With PBE, we obtain for monoclinic ordered Hf0.8Ti0.2N (space group C2/m, #12) (+1.5% shear strain between [010] and [001]) an electronic density of states near the Fermi level (within about 0.2 eV) of 0.368 states/eV per atom, an E(ε) − E(0) of 1.497 meV atom⁻¹ and a shear component of the stress tensor of 2.829 GPa.

Calculations on beta-SrSi2 (space group I41/amd) (+0.75% biaxial strain in the (001) plane) with LDA (VWN) yield an electronic density of states near the Fermi level (within about 0.2 eV) of 0.285 states/eV per atom.

With LDA, we obtain for tetragonal Ga2NSb (space group P-4m2, #115) an electronic density of states near the Fermi level (within about 0.2 eV) of 0.446 states/eV per atom and a mean carrier speed at the Fermi energy of 6.486 10⁵ m/s.

With r²SCAN, we obtain for AuYO2 (space group P4mm) (remark: doubtful) an electronic density of states near the Fermi level (within about 0.2 eV) of 0.262 states/eV per atom.

Calculations on trigonal Co7GeSi (space group P3m1, #156) with PBE yield an electronic density of states near the Fermi level (within about 0.2 eV) of 1.190 states/eV per atom, a spin polarization P close to the Fermi level of -61.78 % and a largest on-site spin moment of 1.659 μB.

With PBEsol, we obtain for trigonal Co2NiSi6 (space group P-3m1, #164) (at 5 GPa) an electronic density of states near the Fermi level (within about 0.2 eV) of 0.230 states/eV per atom.

Calculations on monoclinic ReSnS4 (space group P2/m, #10) (at 6 GPa) with rSCAN (remark: doubtful: the average over energy may be far from the value at the Fermi level itself, and can even change the other way) yield an electronic density of states near the Fermi level (within about 0.2 eV) of 0.567 states/eV per atom.

With PBEsol, we obtain for orthorhombic Co5Re3 (space group Pmm2, #25) (-1.2% biaxial strain in the (010) plane) an electronic density of states near the Fermi level (within about 0.2 eV) of 1.019 states/eV per atom, a spin polarization P close to the Fermi level of -22.73 %, a largest on-site spin moment of 1.283 μB, an E(ε) − E(0) of 6.667 meV atom⁻¹ and a mean biaxial stress (tension positive) of -7.477 GPa.

With RPBE, we obtain for cubic MoW2Ta (space group F-43m, #216) an electronic density of states near the Fermi level (within about 0.2 eV) of 0.405 states/eV per atom and a mean carrier speed at the Fermi energy of 7.878 10⁵ m/s.

With optB86b-vdW, we obtain for hexagonal dimanganese arsenide (space group P-62m, #189) (on the lattice of Mn2P) an electronic density of states near the Fermi level (within about 0.2 eV) of 0.946 states/eV per atom, a spin polarization P close to the Fermi level of 50.62 % and a largest on-site spin moment of 2.542 μB. Experiment gives unstrained Mn2As (tetragonal, P4/nmm) an ordered moment of 3.5 μB (for Mn, 290 K, Mn II site).

Calculations on rhombohedral TaZrC2 (space group R-3m, #166) (+1.5% shear strain between [1-100] and [0001]) with LDA yield an electronic density of states near the Fermi level (within about 0.2 eV) of 0.283 states/eV per atom, a mean carrier speed at the Fermi energy of 7.158 10⁵ m/s, an E(ε) − E(0) of 2.076 meV atom⁻¹ and a shear component of the stress tensor of 3.744 GPa.

Calculations on InGa3N3Sb (space group P3m1) with rev-vdW-DF2 yield an electronic density of states near the Fermi level (within about 0.2 eV) of 0.146 states/eV per atom.

Calculations on rhombohedral Ag3InO2 (space group R-3m, #166) (at 7.5 GPa) with LDA yield an electronic density of states near the Fermi level (within about 0.2 eV) of 0.189 states/eV per atom.

Calculations on orthorhombic Ni2PtFe (space group Pmma, #51) (-1.2% uniaxial strain along [100]) with RPBE yield an electronic density of states near the Fermi level (within about 0.2 eV) of 0.726 states/eV per atom, a spin polarization P close to the Fermi level of -55.61 % and a largest on-site spin moment of 2.975 μB.

With LDA+SOC, we obtain for hexagonal Cu2La (space group P6/mmm, #191) (at 1.5 GPa) an electronic density of states near the Fermi level (within about 0.2 eV) of 0.605 states/eV per atom and a mean carrier speed at the Fermi energy of 5.370 10⁵ m/s.

Calculations on rhombohedral In2SSeTe (space group R3m, #160) with PBE+D3(BJ) yield an electronic density of states near the Fermi level (within about 0.2 eV) of 0.209 states/eV per atom.

Calculations on B2 ruthenium monosilicide with RPBE (remark: doubtful: the k-mesh, or the interpolation on it, may be too coarse) yield an electronic density of states near the Fermi level (within about 0.2 eV) of 0.142 states/eV per atom.

With PBE, we obtain for rhombohedral ZrSrSb2 (space group R-3m, #166) an electronic density of states near the Fermi level (within about 0.2 eV) of 0.241 states/eV per atom and a mean carrier speed at the Fermi energy of 6.016 10⁵ m/s.

Calculations on trigonal Fe2Mn (space group P-3m1, #164) with LDA yield an electronic density of states near the Fermi level (within about 0.2 eV) of 1.580 states/eV per atom, a mean carrier speed at the Fermi energy of 3.060 10⁵ m/s, a G_VRH of 178.4 GPa, a polycrystalline Young's modulus (Hill) of 455.6 GPa, a c11 of 622.1 GPa and a c12 of 224.4 GPa.

Calculations on orthorhombic NbTiGe2Si2 (space group F222, #22) with r²SCAN yield an electronic density of states near the Fermi level (within about 0.2 eV) of 0.262 states/eV per atom.

With PBE, we obtain for PtAu (space group P-6m2) an electronic density of states near the Fermi level (within about 0.2 eV) of 0.514 states/eV per atom, a mean carrier speed at the Fermi energy of 7.187 10⁵ m/s, a G_VRH of 44.25 GPa, a polycrystalline Young's modulus (Hill) of 122.4 GPa and a relative energy E_rel vs. the CuPt-type polymorph of 17.54 meV atom⁻¹.

With r²SCAN, we obtain for hexagonal mercury (space group P6/mmm, #191) (+1.6% uniaxial strain along [0001], other dimensions held) (remark: doubtful) an electronic density of states near the Fermi level (within about 0.2 eV) of 0.152 states/eV per atom.

With PBEsol, we obtain for tetragonal ordered SnCd0.5Zn0.5O2 (space group P4/mmm, #123) an electronic density of states near the Fermi level (within about 0.2 eV) of 0.177 states/eV per atom.

Calculations on Sc2RuFeO6 (space group R3) with vdW-DF-cx yield an electronic density of states near the Fermi level (within about 0.2 eV) of 0.570 states/eV per atom, a spin polarization P close to the Fermi level of 38.82 % and a largest on-site spin moment of 3.626 μB.

Calculations on Au3Cu3Sn2 (space group Amm2) (+4.5% shear strain between [010] and [100]) with PBE yield an electronic density of states near the Fermi level (within about 0.2 eV) of 0.275 states/eV per atom.

Calculations on LaY (space group R-3m) (at 4 GPa) with PBE yield an electronic density of states near the Fermi level (within about 0.2 eV) of 1.140 states/eV per atom and an enthalpy relative to the P-6m2 phase of -49.49 meV atom⁻¹.

Calculations on tetragonal magnesium (space group I4/mmm, #139) with PBEsol yield an electronic density of states near the Fermi level (within about 0.2 eV) of 0.430 states/eV per atom, a c11 of 31.64 GPa, a c12 of 41.48 GPa, a c13 of 35.30 GPa, a c33 of 49.53 GPa and a c44 of 31.57 GPa.

With r2SCAN+rVV10, we obtain for BiCoO2S (space group P4mm) (remark: doubtful) an electronic density of states near the Fermi level (within about 0.2 eV) of 0.356 states/eV per atom.

With AM05, we obtain for hexagonal zirconium nitride (space group P63/mmc, #194) (-0.75% uniaxial strain along [11-20]) an electronic density of states near the Fermi level (within about 0.2 eV) of 0.259 states/eV per atom.

With PBEsol, we obtain for MoSi2-type Hf2Cu (space group I4/mmm) (+2.4% uniaxial strain along [001], other dimensions held) an electronic density of states near the Fermi level (within about 0.2 eV) of 0.499 states/eV per atom, a mean carrier speed at the Fermi energy of 4.066 10⁵ m/s, an E(ε) − E(0) of 5.362 meV atom⁻¹ and a uniaxial stress σ (positive in tension) of 4.113 GPa.

With PBE, we obtain for RbC8 (space group P6/mmm) (+2% uniaxial strain along [0001]) an electronic density of states near the Fermi level (within about 0.2 eV) of 0.240 states/eV per atom, an E(ε) − E(0) of -0.520 meV atom⁻¹ and a uniaxial stress σ (positive in tension) of 0.578 GPa.

With r²SCAN, we obtain for cubic Al4RhRu3 (space group Im-3m, #229) an electronic density of states near the Fermi level (within about 0.2 eV) of 0.654 states/eV per atom.